Ni3Cu3Al2 in Pmm2, in the unit cell of Ni3Cu3Sn2
functional: r²SCAN
avg. NN distance rNN: 2.618 Å
⟨dNN⟩ (Al site, 12-fold coordination): 2.658 Å